Compound & Space group & System & Theory & Molecular-field Néel point from a spin-disorder calculation [K] \\
\hline
tetragonal V$_2$FeB$_2$ & No. 127 & transition: Néel & r²SCAN disordered spins & 331 \\